harmonic transition-state theory on optB88-vdW//rev-vdW-DF2 gives CH3NCH2(ads) → CH3NCH(ads) + H(ads) on Al/Cu-terminated θ-CuAl2(101) (remark: the same calculation in rev-vdW-DF2 missed its lab check on barriers) a log10 k_fwd (s⁻¹) at 200 °C of 3.3, a log10 k_fwd (s⁻¹) at 300 °C of 5.2, a log10 k_fwd (s⁻¹) at 400 °C of 6.6, a common logarithm of the rate constant of the back reaction in s⁻¹ per site, at 300 °C and unit coverages of 6.4 and a common logarithm of the reaction probability per molecule striking the surface from the gas at 300 °C of 0.0.

harmonic transition-state theory on RPBE//rev-vdW-DF2 predicts that the reaction Zr(CH2)(CH3)* → Zr(CH3)* + CH2* on Al-terminated D023-ZrAl3(110) (remark: the saddle has no imaginary mode on a rigid slab) has a log10 k_fwd (s⁻¹) at 200 °C of 3.4, a log10 k_fwd (s⁻¹) at 300 °C of 5.0, a log10 k_fwd (s⁻¹) at 400 °C of 6.2 and a common logarithm of the rate constant of the back reaction in s⁻¹ per site, at 300 °C and unit coverages of 2.1.

harmonic transition-state theory on RPBE//rev-vdW-DF2 gives dissociation of Al(acac)(CH3)2* into Al(CH3)2* and acac* (acac = acetylacetonate) at Pt(111) (acac: acetylacetonate) (remark: a bond is so stretched that an adsorbate may be little more than its pieces; a reactant or product has no intact minimum; further bonds break past the saddle; the reactant is unbound in this method, so this means little) a log10 k_fwd (s⁻¹) at 200 °C of 9.7, a log10 k_fwd (s⁻¹) at 300 °C of 10.6 and a log10 k_fwd (s⁻¹) at 400 °C of 11.2.

harmonic transition-state theory on r2SCAN+rVV10//rev-vdW-DF2 gives CH2_ads → CH_ads + H_ads on aluminum-terminated NiAl(100) (remark: the same calculation in rev-vdW-DF2 missed its lab check on barriers) a log10 k_fwd (s⁻¹) at 200 °C of -3.5, a log10 k_fwd (s⁻¹) at 300 °C of -0.5, a log10 k_fwd (s⁻¹) at 400 °C of 1.6 and a common logarithm of the rate constant of the back reaction in s⁻¹ per site, at 300 °C and unit coverages of -1.7.

harmonic transition-state theory on RPBE//rev-vdW-DF2 gives MoO2Cl2* → MoOCl2* + O* on Mo(321) already carrying 7.2 × 10¹⁴ CO/cm² (periodic surface cell of 1.11 square nanometres) (remark: the layer rearranges into a higher form than its reference, and a lower one may exist; it may split as it lands; may be too fast, as any rise to the separated fragments isn't counted) a log10 k_fwd (s⁻¹) at 200 °C of 8.8, a log10 k_fwd (s⁻¹) at 300 °C of 9.6 and a log10 k_fwd (s⁻¹) at 400 °C of 10.1.

harmonic transition-state theory on rev-vdW-DF2 predicts that the reaction HCOOH* → HCO* + OH* on Ru(0001) precovered with 1.9 (MeCp) per nm² (periodic surface cell of 1.59 square nanometres) (remark: this method missed its lab check on clean surfaces' barriers) has a log10 k_fwd (s⁻¹) at 200 °C of 9.2, a log10 k_fwd (s⁻¹) at 300 °C of 9.7 and a log10 k_fwd (s⁻¹) at 400 °C of 10.1.

harmonic transition-state theory on optB88-vdW//rev-vdW-DF2 predicts that CH3CH2I* → CH2CH2I* + H* on Rh(111) already carrying 9.9 × 10¹⁴ CO/cm² (periodic surface cell of 1.01 square nanometres) (remark: the same calculation in rev-vdW-DF2 missed its lab check on clean surfaces' barriers) has a log10 k_fwd (s⁻¹) at 200 °C of -2.4, a log10 k_fwd (s⁻¹) at 300 °C of 0.1, a log10 k_fwd (s⁻¹) at 400 °C of 1.8, a common logarithm of the rate constant of the back reaction in s⁻¹ per site, at 300 °C and unit coverages of 8.8 and a log10(sr) at 300 °C, with sr the reactive sticking coefficient without blocking by the layer of -9.1.

harmonic transition-state theory on r2SCAN+rVV10//rev-vdW-DF2 gives the reaction SiH2I2* → SiH2I* + I* on Ni/Si-terminated NiSi(111) precovered with 7.8 Ni per nm² (1.16 nm² cell) (remark: the same calculation in rev-vdW-DF2 missed its lab check on clean surfaces' barriers; the surface itself rearranges; an adsorbate has partly split; an adsorbed state may be short-lived; it may split as it lands; the path may rise further; only an estimate, as no saddle converged; further bonds break past the saddle) a log10 k_fwd (s⁻¹) at 200 °C of 11.7, a log10 k_fwd (s⁻¹) at 300 °C of 11.8 and a log10 k_fwd (s⁻¹) at 400 °C of 11.8.